Calculated properties

TiF4 adsorbed on F-precovered (15.0 nm⁻²) Al-terminated Al3Ti(110), slab cell with a surface area of 1.4 nm²; optB88-vdW//rev-vdW-DF2 (remark: the same calculation in rev-vdW-DF2 missed its lab check on clean surfaces; the surface itself rearranges; an adsorbed state may be short-lived; the layer has a lower arrangement that the search missed; may include a further rebuilding of the surface; it binds differently on the clean surface); shift in adsorption energy vs. the clean surface (positive if weaker): 2.01 eV
a free-standing (111) film of 5 cation layers cut from cubic (fluorite, Fm-3m) CeO2, with 3 NH3 taken up on each face per 51 Å² cell; r2SCAN+rVV10 (remark: not checked against measurements); average QTAIM charge of surface NH3 without cation coordination: -0.01 e; average metal–NH3 bond length of surface μ_1-NH3: 2.70 angstrom; average Bader charge of surface NH3 bonded to 1 cation: 0.04 e; average bond length d_avg of surface O coordinated to 3 metal atoms: 2.35 angstrom; mean net Bader charge of surface O coordinated to 3 metal atoms: -1.20 e; average bond length d_avg of surface O coordinated to 4 metal atoms: 2.35 angstrom
elementary step HCHO* → HCO* + H* on CH2CHCH2-covered Mo(110) with 2.7 preadsorbed CH2CHCH2 per nm², slab cell with a surface area of 1.12 nm²; rev-vdW-DF2 (remark: this method missed its lab check on clean surfaces' barriers; any barrier to entering the layer is left out); saddle-point energy with respect to the gaseous reactant: -1.74 eV
perovskite BaZrO3 with 1 Zn for Ba in 8 formula units, stress-free, space group P1, pseudocubic axes a ≤ b ≤ c; DFT-LDA (remark: not checked against measurements); a: 4.116 angstrom; b-axis lattice constant: 4.140 angstrom; unit-cell dimension c: 4.148 angstrom; volume per formula unit: 70.67 Å3; average bond angle at anions shared by neighboring octahedra: 164.9 °; largest departure of a unit-cell angle from 90°: 0.7 °
a-SiO2 with 4.1 surface OH sites per nm², band of the Si-O stretch of O bonded to Hf and Si (the higher in wavenumber of 2 such; one mode per cell) at the reacting site after the step (O)2Hf(NEtMe)2* + H2O → (O)2Hf(NEtMe)(OH)* + HNEtMe (earlier: Hf(NEtMe)4 binds at O-H and loses NEtMe as HNEtMe, then the grafted group loses NEtMe as HNEtMe to another O-H), 1.5 nm² per periodic cell; rev-vdW-DF2 (remark: such values missed their lab check in r2SCAN+rVV10; one small patch, and a learned potential made the glass; the product may have lower forms); ω_harm: 1037 cm-1
the reaction H2O2* → 2 OH* on Ir(111) precovered with 2.5 Me-amd per nm², 1.61 nm² cell, Me-amd: N,N'-dimethylacetamidinate; harmonic transition-state theory on optB88-vdW//rev-vdW-DF2 (remark: the same calculation in rev-vdW-DF2 missed its lab check on clean surfaces' barriers); log10 kf(200 °C) in s⁻¹: 10.5; log10 kf(300 °C) in s⁻¹: 10.8; log10 kf(400 °C) in s⁻¹: 11.0; log10 of the site-normalized backward rate constant in s⁻¹ at unit coverages, 300 °C: -8.4
beta-Si3N4 (P6_3/m), pair made of a H interstitial and the N vacancy, N site with 3 Si ligands, mean bond length 1.73 Å, net spin moment 1 μB when the charge is +1 and 0 μB when it is 0, metastable geometry at charge 0; HSE (remark: one charge is never the lowest (negative U); such values missed their lab check); emission linewidth at 0 K for electron capture by the +1 charge state: 0.63 eV
HfSiO4 (I41/amd), Co on Hf's site, charge -2, spin 3/2, about Cs symmetry, nucleus: O with 1 Si at 1.60 Å, 1 Co at 2.05 Å and 1 Hf at 2.16 Å, 2.05 Å from the atom with the most spin; HSE; smallest-magnitude principal value of the ¹⁷O hyperfine tensor: -14.0 MHz; intermediate-magnitude principal value of the ¹⁷O hyperfine tensor: -14.4 MHz; largest-magnitude principal value of the ¹⁷O hyperfine tensor: -20.8 MHz; core-polarisation term of the isotropic ¹⁷O HFCC: 0.95 MHz
SiH2I2* → SiH2I* + I* on the Ni-terminated (100) surface of δ-Ni2Si (b < a < c setting) with 5.7 CO/nm² preadsorbed, slab cell with a surface area of 1.05 nm²; RPBE//rev-vdW-DF2 (remark: not checked against measurements; the layer rearranges into a higher form than its reference, and a lower one may exist; it may split as it lands); energy change of the surface reaction, each species adsorbed on its own: -0.61 eV
4H-SiC (P6_3mc), Ca substitutional on Si, 4H polytype, charge -1, spin 1/2, on the quasi-cubic site of Si, about Cs symmetry, nucleus: C with 4 Si at 1.87 to 1.89 Å, 2.91 Å from the atom with the most spin, mean of 2 alike; DD-PBE0 on HSE06 geometries; A_iso(¹³C): 3.26 MHz; b(¹³C) (where A∥ = a + 2b): 1.68 MHz; spin density integrated over the atom's Voronoi cell: 0.011 electrons
a single Zr adatom at a close-packed step of Pt(100); GGA-PBEsol (remark: the adatom is metastable, as it's lower once it enters or rearranges the surface); energy change on moving from the terrace to the foot of the step: -0.486 eV
reaction Ru(CH3C(O)CHC(CH2)O)(acac)(CO)2* → Ru(acac)(CO)2* + CH3C(O)CHC(CH2)O* on Al/Ru-terminated RuAl(110), acac: acetylacetonate; rev-vdW-DF2 (remark: the barrier may be far too high, as the path may not begin at the reactant's lowest pose); d(Ru–O) at the transition state for the bond being cleaved: 2.67 angstrom; modulus of the imaginary harmonic frequency of the transition structure on a rigid slab: 68 cm-1; net charge on the adsorbate at the saddle point (Bader partitioning): -2.18 e; E_ZPE(TS) − E_ZPE(IS): -0.01 eV
alpha-Al2O3 (R-3c), Ga on Al's site next to La on Al's site, charge -1, spin 1/2, about C1 symmetry, nucleus: La with 10 O at 2.13 to 3.04 Å, part of the defect, 3.31 Å from the atom with the most spin; HSE (remark: this charge is never the stable one; the isotropic part lacks core polarization); isotropic hyperfine constant a_iso of ¹³⁹La: 12.3 MHz; axial component T of the ¹³⁹La A-tensor (A∥ = a_iso + 2T): 0.64 MHz
the first transition state in the aqueous cleavage of the Al-P bond of AlCl2(H2O)-PH2 (a cluster model of AlP) by HBr, 3 further explicit waters, etchant at 1 mol/L, its parts already together, a path on which the metal first binds the new group; at this point: H transfer; ωB97M-V/SMD//B3LYP-D4; Al-P Wiberg bond order (bond to the leaving group): 0.73; IAO partial charge of the central Al: 1.07 e; leaving P atom charge (IAO): -0.08 e
H diffusion along the Σ11 (113)[1-10] symmetric tilt grain boundary in fcc Ag; RPBE (remark: the same calculation in r2SCAN missed its lab check); solute segregation energy from the preferred site in bulk silver (negative for binding): -0.06 eV
amorphous Ga2O3, Ga atom (bonded to 5 O; 3.68 Å from the defect) at interstitial H (charge -1; as H on metal; nearest metals Ga at 1.5 Å, Ga at 2.6 Å, Ga at 2.6 Å, Ga at 2.7 Å and Ga at 3.4 Å); r²SCAN (remark: such values missed their lab check; a learned potential made the glass; usually not the lowest form at this charge); nuclear quadrupole coupling constant C_Q of ⁷¹Ga: -12.6 MHz; η (EFG): 0.20
bcc W Σ9 (221)[1-10] symmetrical tilt grain boundary containing Cl, segregant areal density 1.11 nm^-2; r²SCAN (remark: this method missed its lab check); minimum segregation energy over all sites, relative to the most stable bulk W site (negative if bound): -3.49 eV
reaction Al(N(CH3)2)* + H* → Al* + HN(CH3)2* on Al/Cu-terminated θ-CuAl2(101); optB88-vdW//rev-vdW-DF2 (remark: the same calculation in rev-vdW-DF2 missed its lab check; the saddle is only one stage's, and another may be higher; DFT didn't follow the whole path); transition-state energy relative to the separately adsorbed reactants: 1.42 eV
CO adsorbed on AlN(0001), with three F for every four top Al atoms, coverage 1.00 per nm², intact; RPBE-D3//r2SCAN+rVV10 (remark: not checked against measurements; the slab has an unscreened polarization field; a bond of the surface opens); Ead (negative values indicate attraction to the surface): -0.98 eV
hydrogen interstitial (H_i) in the vicinity of the Si(001)–SiO2 interface (structural model 2), d = 1.3 Å into Si from interface 1, 2-fold Si coordination for q = +1, 1-fold for q = -1; HISS (remark: one site in one model; shallow levels aren't counted); stable charge state at the Si VBM: 1 e; stable charge state at the Si CBM: -1 e
reaction SiH2Cl2* → SiH2Cl* + Cl* on Si-terminated C54-TiSi2(111) precovered with 3.9 (Cp) per nm², slab cell with a surface area of 1.82 nm²; harmonic transition-state theory on rev-vdW-DF2 (remark: this method missed its lab check on clean surfaces' barriers; the layer has a lower arrangement that the search missed; the barrier may be too high, as the path starts above the reactants' lowest state; only an estimate, as no saddle converged; further bonds break past the saddle); log10 kf(200 °C) in s⁻¹: -1.3; log10 kf(300 °C) in s⁻¹: 0.8; log10 kf(400 °C) in s⁻¹: 2.3; log10 of the reactive sticking coefficient at 300 °C, neglecting site blocking by the layer: -12.3
zincblende AlP (F-43m), Ir substitutional on Al, growth conditions chosen to minimise the dopant's formation energy, chemical potentials of -1.21 eV (Ir) and -0.86 eV (Al) referenced to the elements; r2SCAN with HSE06 band edges (remark: not checked against measurements); formation energy at the VBM for charge state +2: 1.52 eV; formation energy at the VBM for charge state +1: 1.99 eV; formation energy at the VBM for charge state 0: 3.13 eV; formation energy at the VBM for charge state -1: 4.77 eV; formation energy at the VBM for charge state -2: 7.25 eV; formation energy (EF = Eg/2): 3.13 eV
adsorbed nickel atom on a freestanding β-Sb monolayer; HSE (remark: depends on the cell's size; such values missed their lab check); (+/0) CTL above the VBM: -0.03 eV; (+/0) CTL below the CBM: 1.84 eV; vacuum-referenced (+1/0) charge transition level: -5.28 eV
gaseous Mo(NH2), name: amidomolybdenum; binary-encounter-Bethe (BEB) theory on G0W0 levels//ωB97X-D3(BJ) (remark: not checked against measurements; a structure keeps a stray imaginary mode); total cross section for ionization by electron impact at 50 eV: 10.3 Å²; total cross section for ionization by electron impact at 70 eV: 10.4 Å²; total cross section for ionization by electron impact at 100 eV: 9.88 Å²; total cross section for ionization by electron impact at 200 eV: 7.67 Å²; total cross section for ionization by electron impact at 500 eV: 4.45 Å²; total cross section for ionization by electron impact at 1000 eV: 2.69 Å²
a-Y2Si2O7, one H2O molecule; r2SCAN on r2SCAN+rVV10 geometries (remark: not checked against measurements; a learned potential made the glass; for the intact gas, which may also react with the glass); energy of solution at the energetically preferred site (w.r.t. the free gas, negative means bound, median of 5 model cells): -0.98 eV
lanthanum in place of an molybdenum atom in amorphous MoN, average over sites; PBEsol on r2SCAN geometries (remark: not checked against measurements; a learned potential made the glass; some hops end in hardly any well; only 1 site gave a value; sites were chosen for an easy hop of the host's atom); migration barrier into a neighboring Mo vacancy: 0.12 eV; relative activation energy for vacancy hopping vs Mo (barrier difference less binding): -2.16 eV
single SiTe sheet adopting the SnS crystal structure, diagonally polarized form, fully relaxed; GGA-PBEsol (remark: not checked against measurements; the gap closes away from the polar form, so it's sensitive to the k-mesh; the gap closes, so it's sensitive to the k-mesh); E_tot w.r.t. the polar form: 8.26 meV per 4-atom cell
Si-O bond breaking by HF + H3O⁺ (aqueous, SiO_xN_y cluster model Si(OH)3-OSi(NH2)3), extra explicit H2O: 3, etchant: 1 mol/L, preassociated, mechanism: associative, path: alternative to lowest found; LC-ωPBE-D3(BJ)/SMD//B3LYP-D4 (remark: this method missed its lab check); effective activation Gibbs energy at 25 °C (maximum rise above the lowest preceding minimum, reactants included): 34.4 kJ mol⁻¹
baddeleyite-type HfO2, pair made of the O vacancy and a Lu substitutional on Hf, q = +1, 3-fold coordinated O site, host O–Hf bond lengths 2.04–2.14 Å; r²SCAN (remark: such values missed their lab check); defect-induced change in the 1s binding energy of one oxygen atom 2.1 Å from the center of the defect (initial-state model, relative to the perfect crystal): 0.26 eV; defect-induced change in the 1s binding energy of one oxygen atom 2.2 Å from the center of the defect (initial-state model, relative to the perfect crystal): -0.12 eV; initial-state chemical shift of the O 1s binding energy with respect to the defect-free host, averaged over 2 atoms located 2.4 Å from the center of the defect: 0.01 eV; defect-induced change in the 1s binding energy of one oxygen atom 2.8 Å from the center of the defect (initial-state model, relative to the perfect crystal): 0.51 eV; O 1s binding-energy shift from the defect-free crystal in the initial-state approximation (average of 2 atoms 3.1 Å from the defect center, 3rd highest shift of 3 distinct groups at that distance): 0.06 eV; O 1s BE shift vs. defect-free bulk in the initial-state approximation (single atom 3.1 Å from the defect centre, 2nd highest in value of 3 environments at this distance): 0.25 eV
ZrSiO4 (I41/amd), interstitial H, charge 0, spin 1/2, about C1 symmetry; PBEsol on HSE06 geometries (remark: this charge is never the stable one); total spin population on the H atoms: 0.02 electrons; total spin population on the O atoms: 0.21 electrons; total spin population on the Si atoms: 0.03 electrons; total spin population on the Zr atoms: 0.75 electrons
Ga1 N1 (P6_3mc), Ga primary knock-on atom (PKA), WZ, 4 bonds to N, 192-atom cell, 0 K, knock-on ≈3° off [10-10], 59° from head-on with a bonded atom, impact parameter b = 0.6 Å to N 3.7 Å ahead; r2SCAN molecular dynamics; maximum PKA displacement at a recoil energy of 35.7 eV: 3.65 angstrom; maximum PKA displacement at a recoil energy of 42.8 eV: 5.11 angstrom; maximum PKA displacement at a recoil energy of 46.9 eV: 4.77 angstrom; maximum PKA displacement at a recoil energy of 51.4 eV: 4.82 angstrom
wet-etch step in which HF2⁻ breaks the Ge-Ge bond of GeH-Ge at a corner of a ten-atom germanium cluster terminated by H (cluster model of the (111) Ge face), in aqueous solution, reactants plus 3 explicit H2O, etchant conc. 1 M, direct non-adduct route; ωB97M-V/SMD//B3LYP-D4 (remark: this method missed its lab check); Gibbs energy change ΔG for forming the prereaction complex from the separated reactants at 25 °C: 23.6 kJ mol⁻¹; ΔG of the intermediate vs. separated reactants (bond broken, new group bound to the center, 25 °C): 140.9 kJ mol⁻¹; G(TS2) − G(separated reactants) for H transfer at 25 °C: 142.8 kJ mol⁻¹; ΔG(separated reactants → product complex) at 25 °C: 50.7 kJ mol⁻¹